Calculated properties

When N in the Σ = 5 (210) symmetric tilt boundary of fcc Rh, tilt axis [001] (1.24 solutes per nm² of boundary) is calculated with DFT-PBEsol (remark: the same calculation in r2SCAN missed its lab check), the strongest-binding-site segregation energy, relative to the most stable site in bulk Rh (negative if bound) is -1.23 eV.
We ran r²SCAN-D4//ωB97X-D3(BJ) on the loss of NH2 from HfCl(NH2) to give HfCl in the gas phase (remark: not checked against measurements; the spin-orbit correction may lower a closed shell slightly too much) and found that its bond strength (BDE, 0 K) is 4.55 eV.
When the gas-phase reaction TaEtF4 → TaHF4 + C2H4 is calculated with transition-state theory on ωB97M-V//PBE0-D3(BJ) (remark: not checked against measurements), the common logarithm of the unimolecular rate coefficient in the high-pressure limit (s⁻¹), 200 °C is -3.4, the common logarithm of the unimolecular rate coefficient in the high-pressure limit (s⁻¹), 300 °C is -0.6 and the common logarithm of the unimolecular rate coefficient in the high-pressure limit (s⁻¹), 400 °C is 1.4.
We ran HISS on the Ga–Pt complex (Ga_Si–Pt_Si) in diamond cubic elemental silicon (Fd-3m, No. 227) (spin-polarized, total moment 0 μB at charge state +1 and 1 μB at charge state 0) (remark: such values missed their lab check) and found that its lattice relaxation energy in charge state +1, starting from the relaxed structure of charge state 0 is 0.17 eV, its dimensionless Huang–Rhys coupling constant S for the defect relaxing in charge state +1 from its charge 0 geometry is 12, its effective vibrational quantum ħΩ at charge +1 along the generalized coordinate Q between charge states +1 and 0 is 14 meV, its lattice relaxation energy in charge state 0, starting from the relaxed structure of charge state +1 is 0.17 eV, its dimensionless Huang–Rhys coupling constant S for the defect relaxing in charge state 0 from its charge +1 geometry is 12 and its effective vibrational quantum ħΩ at charge 0 along the generalized coordinate Q between charge states +1 and 0 is 14 meV.